{"compound": "Ia-3 Y2O3(110) on Fm-3m BaF2(110)", "method": "r2SCAN+rVV10", "work of separation [J m-2]": 0.898, "shortest interfacial contact distance [Å]": 2.26, "dipole potential step across the interface [eV]": 0.609}
{"compound": "InS (indium monosulfide)", "space_group": "Pnnm", "method": "DFT-r2SCAN", "enthalpy of formation [eV per atom]": -0.70, "observed": "formation enthalpy -133.9 kJ/mol, or -0.6939 eV/atom (298 K)"}
{"compound": "P63/mmc BaAgP(0001) on Fm-3m CaF2(111)", "method": "r2SCAN+rVV10 with HSE06 band edges", "valence band offset E_v(BaAgP) − E_v(CaF2) [eV]": 8.72, "conduction band offset E_c(BaAgP) − E_c(CaF2) [eV]": -0.0375}
{"compound": "SrFI on MoTe2", "method": "r2SCAN+rVV10 with HSE06 band edges", "conduction band offset E_c(SrFI) − E_c(MoTe2) [eV]": 1.88}
{"compound": "Cu2HgGeS4(001) [I-42m] with a nickel disilicide (110) [Fm-3m] overlayer", "method": "r2SCAN+rVV10", "remark": "this method failed a lab check: work of separation", "work of separation [J m-2]": 0.798}
{"compound": "lutetium(0001) [P6_3/mmc] deposited on tungsten disulfide (0001) [P6_3/mmc]", "method": "r2SCAN+rVV10 with HSE06 band edges", "remark": "this method failed a lab check: a barrier's change between two metals on one substrate", "n-type barrier height [eV]": 0.548, "p-type barrier height [eV]": 0.956}
{"compound": "LaCd(110) [Pm-3m] with a neodymium monosulfide (100) [Fm-3m] overlayer", "method": "r2SCAN+rVV10", "work of separation [J m-2]": 0.993, "shortest interfacial contact distance [Å]": 2.88, "work function difference (NdS minus LaCd) [eV]": -0.954}
{"compound": "Zr3GeO8(101) [I-42m] with a CdZnTe2(100) [P-4m2] [zincblende (110)] overlayer", "method": "r2SCAN+rVV10", "work of separation [J m-2]": 0.859, "shortest interfacial contact distance [Å]": 1.95, "dipole potential step across the interface [eV]": 1.18}
{"compound": "Ta2Te3(20-1) [C2/m] with a sodium(110) [Im-3m] overlayer", "method": "r2SCAN+rVV10", "work of separation [J m-2]": 0.973, "shortest interfacial contact distance [Å]": 3.11, "work function difference (Na minus Ta2Te3) [eV]": -1.92}
{"compound": "AlNb4C3", "space_group": "P6_3/mmc", "method": "DFT-r2SCAN", "bulk elastic modulus [GPa]": 226}
{"compound": "tungsten disilicide (001) [I4/mmm] deposited on AgLaOS(001) [P4/nmm]", "method": "r2SCAN+rVV10 with HSE06 band edges", "remark": "this method failed a lab check: a barrier's change between two metals on one substrate", "n-type barrier height [eV]": 0.969, "p-type barrier height [eV]": 1.42}
{"compound": "Th2Ge", "space_group": "I4/mcm", "method": "DFT-r2SCAN", "net magnetic moment μ [μB/atom]": 0.00}
{"compound": "yttrium diboride (10-11) [P6/mmm] with a cobalt(100) [Fm-3m] overlayer", "method": "r2SCAN+rVV10", "work of separation [J m-2]": 3.23, "shortest interfacial contact distance [Å]": 2.17, "work function difference (Co minus YB2) [eV]": 1.15}
{"compound": "AlDyCO", "space_group": "P6_3mc", "method": "DFT-r2SCAN", "volume [Å³/atom]": 13.4}
{"compound": "Si1−xGex (x = 0.34375)/silicon, pseudomorphic on Si(001)", "method": "HSE06 + SOC", "conduction band offset E_c(Si) − E_c(Si0.65625Ge0.34375) [eV]": -0.112, "valence band offset E_v(Si0.65625Ge0.34375) − E_v(Si) [eV]": 0.359, "calculated band gap of Si0.65625Ge0.34375 [eV]": 0.875, "calculated band gap of Si [eV]": 1.12}
{"compound": "tin dioxide (100) [P4_2/mnm] with a niobium nitride (100) [Fm-3m] overlayer", "method": "r2SCAN+rVV10", "shortest interfacial contact distance [Å]": 1.86, "dipole potential step across the interface [eV]": -2.97}